Simulation summary

Formula & Space group & Case & Method & Distance from Zr to its nearest atom (in the bulk) [Å] & Löwdin charge of Zr (in the bulk) [e] \\
\hline
wolfram & Im-3m & Zr_W at a ⟨100⟩-type edge dislocation, b = ⟨100⟩, line direction ⟨011⟩, slip plane (011), defect spacing of 8.9 Å along the line & DFT (PBEsol) & 2.77 & -0.08 \\